{"compound": "zirconium sulfide ZrS", "space_group": "I41md, #109", "observed": "ZrS (NaCl type, Fm-3m): band gap 0 eV (a metal, no gap)", "method": "HSE06", "calculated largest eigenvalue gap in the neighborhood of the Fermi level [eV]": 0.343, "calculated energy separation between the highest filled and lowest empty states [eV]": 0.343}